DFT results

r2SCAN run on Sr-Sc-Sn compound SrScSn (space group P4/nmm), (100) facet, 11.9 Å film finished: mean distance to the closest neighbouring atom = 3.129 angstrom, film thickness (nucleus to nucleus) = 9.620 angstrom, smallest interatomic separation = 2.876 angstrom
r2SCAN run on HfRhAs (hafnium rhodium arsenide) (space group P-62m), (10-10) facet, 11.4 Å film finished: mean distance to the closest neighbouring atom = 2.586 angstrom, film thickness (nucleus to nucleus) = 10.05 angstrom, smallest interatomic separation = 2.471 angstrom
PBEsol run on niobium, (111)-oriented slab, about 11 Å thick, with Ti for the outermost Nb finished: mean distance to the closest neighbouring atom = 2.677 angstrom, thickness d from the bottommost to the topmost atom = 8.327 angstrom, distance from a substituted site to the nearest host atom in the film = 2.523 angstrom
HSE06+D3 run on Al2B4N5P (space group R3), isolated sheet, 1 layer finished: mean distance to the closest neighbouring atom = 1.555 angstrom, thickness d from the bottommost to the topmost atom = 3.500 angstrom, lattice parameter along the a axis = 4.878 angstrom
PBEsol run on Pd-Ni compound PdNi4 (space group I4/mmm), (100) facet, 8.9 Å film finished: mean distance to the closest neighbouring atom = 2.415 angstrom, film thickness (nucleus to nucleus) = 7.827 angstrom, smallest interatomic separation = 2.350 angstrom
HSE06 run on ordered Sc0.5In0.5N(010) surface (space group Pmc2_1), 18.3 Å film finished: mean distance to the closest neighbouring atom = 2.087 angstrom, film thickness (nucleus to nucleus) = 16.08 angstrom, smallest interatomic separation = 2.023 angstrom
r2SCAN run on Sn2Si5C(010) surface (space group Cm), 5.8 Å film finished: mean distance to the closest neighbouring atom = 2.177 angstrom, film thickness (nucleus to nucleus) = 5.140 angstrom, smallest interatomic separation = 1.771 angstrom
r2SCAN run on Bi-Pd compound Bi2Pd (space group Fm-3m), (110) facet, 14.3 Å film finished: mean distance to the closest neighbouring atom = 2.876 angstrom, film thickness (nucleus to nucleus) = 12.08 angstrom, smallest interatomic separation = 2.785 angstrom
r2SCAN run on Li-Pb compound Li8Pb3 (space group C2/m), (110) facet, 8.1 Å film finished: mean distance to the closest neighbouring atom = 2.772 angstrom, film thickness (nucleus to nucleus) = 6.872 angstrom, smallest interatomic separation = 2.397 angstrom
HSE06 run on RbKMnF6 (space group F-43m), (110) surface, 11.8 Å film finished: mean distance to the closest neighbouring atom = 2.037 angstrom, film thickness (nucleus to nucleus) = 11.23 angstrom, smallest interatomic separation = 1.787 angstrom
HSE06 run on CsTlTe (cesium thallium telluride) (space group P3m1), (11-20) facet, 7.5 Å film finished: mean distance to the closest neighbouring atom = 3.315 angstrom, film thickness (nucleus to nucleus) = 5.811 angstrom, smallest interatomic separation = 3.032 angstrom
r2SCAN run on Y-Au-Ga compound YAu2Ga2 (space group I4/mmm), (100) facet, 7.9 Å film finished: mean distance to the closest neighbouring atom = 2.684 angstrom, film thickness (nucleus to nucleus) = 6.473 angstrom, smallest interatomic separation = 2.580 angstrom
HSE06+D3 run on GaSeF (space group Pnnm), isolated sheet, 2 layers finished: mean distance to the closest neighbouring atom = 1.990 angstrom, thickness d from the bottommost to the topmost atom = 10.28 angstrom, average interlayer spacing = 6.058 angstrom
r2SCAN run on Ba-Ir-Pd-In compound Ba2IrPdIn4 (space group Amm2), (010) facet, 9.0 Å film finished: mean distance to the closest neighbouring atom = 2.799 angstrom, film thickness (nucleus to nucleus) = 7.165 angstrom, smallest interatomic separation = 2.686 angstrom
r2SCAN run on V-Mo compound VMo (space group Fd-3m), (001) facet, 10.6 Å film finished: mean distance to the closest neighbouring atom = 2.610 angstrom, film thickness (nucleus to nucleus) = 9.126 angstrom, smallest interatomic separation = 2.566 angstrom
PBEsol run on CaNiAl, (010) film, about 8 Å thick (on the ordered crystal's own axes), with Pt for the outermost Ni finished: mean distance to the closest neighbouring atom = 2.590 angstrom, thickness d from the bottommost to the topmost atom = 6.584 angstrom, distance from a substituted site to the nearest host atom in the film = 2.436 angstrom
r2SCAN run on Mg-Ti-Ir-Pt compound MgTiIrPt (space group I-4m2), (100) facet, 4.1 Å film finished: mean distance to the closest neighbouring atom = 2.590 angstrom, film thickness (nucleus to nucleus) = 2.939 angstrom, smallest interatomic separation = 2.502 angstrom
r2SCAN run on Sc2InSe (scandium indium selenide) (space group R-3m), (11-20) facet, 7.3 Å film finished: mean distance to the closest neighbouring atom = 2.723 angstrom, film thickness (nucleus to nucleus) = 6.182 angstrom, smallest interatomic separation = 2.621 angstrom
HSE06 run on ε-indium sulfide(11-20) surface, 13.1 Å film finished: mean distance to the closest neighbouring atom = 2.523 angstrom, film thickness (nucleus to nucleus) = 12.82 angstrom, smallest interatomic separation = 2.440 angstrom
r²SCAN+D3(BJ) run on ordered MoSe0.5Te1.5 (space group Pm), isolated sheet, 1 layer finished: mean distance to the closest neighbouring atom = 2.643 angstrom, thickness d from the bottommost to the topmost atom = 3.894 angstrom, lattice parameter along the a axis = 3.399 angstrom, cell parameter along the b axis = 6.290 angstrom
r2SCAN run on RhPt3 (space group R-3m), (11-20) surface, 4.1 Å film finished: mean distance to the closest neighbouring atom = 2.607 angstrom, film thickness (nucleus to nucleus) = 2.618 angstrom, smallest interatomic separation = 2.421 angstrom
HSE06 run on cadmium fluoride(110) surface (space group P4_2/mnm), 7.2 Å film finished: mean distance to the closest neighbouring atom = 2.176 angstrom, film thickness (nucleus to nucleus) = 6.714 angstrom, smallest interatomic separation = 2.131 angstrom
r2SCAN run on Y-Au-Al compound Y5Au4Al (space group P4/mmm), (101) facet, 10.5 Å film finished: mean distance to the closest neighbouring atom = 2.986 angstrom, film thickness (nucleus to nucleus) = 9.787 angstrom, smallest interatomic separation = 2.892 angstrom
HSE06 run on Ga6PAs5(100) surface (space group C2), 11.9 Å film finished: mean distance to the closest neighbouring atom = 2.410 angstrom, film thickness (nucleus to nucleus) = 10.45 angstrom, smallest interatomic separation = 2.343 angstrom
r2SCAN run on AgAlSe2 (space group R-3m), (11-20) surface, 5.6 Å film finished: mean distance to the closest neighbouring atom = 2.432 angstrom, film thickness (nucleus to nucleus) = 3.981 angstrom, smallest interatomic separation = 2.395 angstrom
r2SCAN run on TaIrAl (space group P-62m), (10-10) surface, 6.4 Å film finished: mean distance to the closest neighbouring atom = 2.581 angstrom, film thickness (nucleus to nucleus) = 4.574 angstrom, smallest interatomic separation = 2.454 angstrom
r2SCAN run on ScNb2B6 (scandium niobium boride) (space group P6/mmm), (10-10) facet, 4.6 Å film finished: mean distance to the closest neighbouring atom = 1.983 angstrom, film thickness (nucleus to nucleus) = 3.050 angstrom, smallest interatomic separation = 1.753 angstrom
PBEsol run on strontium tellurate(001) surface (space group C2/c), 4.1 Å film finished: mean distance to the closest neighbouring atom = 1.985 angstrom, film thickness (nucleus to nucleus) = 2.526 angstrom, smallest interatomic separation = 1.870 angstrom
PBEsol run on Cr-Mn-Ni compound CrMn2Ni (space group P4/mmm), (110) facet, 6.1 Å film (remark: doubtful) finished: mean distance to the closest neighbouring atom = 2.410 angstrom, film thickness (nucleus to nucleus) = 4.203 angstrom, smallest interatomic separation = 2.370 angstrom
r2SCAN run on cesium tribromide(010) surface (space group Pnma), 16.4 Å film finished: mean distance to the closest neighbouring atom = 2.816 angstrom, film thickness (nucleus to nucleus) = 13.37 angstrom, smallest interatomic separation = 2.502 angstrom
HSE06 run on SrInClBr2 (space group P21/m), (010) surface, 7.1 Å film finished: mean distance to the closest neighbouring atom = 2.948 angstrom, film thickness (nucleus to nucleus) = 6.223 angstrom, smallest interatomic separation = 2.854 angstrom
r2SCAN run on Y2GaTe (yttrium gallium telluride) (space group Cmcm), (001) facet, 8.2 Å film finished: mean distance to the closest neighbouring atom = 2.922 angstrom, film thickness (nucleus to nucleus) = 6.973 angstrom, smallest interatomic separation = 2.615 angstrom